First-principles data

DFT (r2SCAN) run on KSn2Ge3 (space group Amm2), neutral K vacancy finished: energy to create a vacancy of the most electropositive constituent = -0.16 eV, change in net magnetic moment per vacancy = 0.00 μB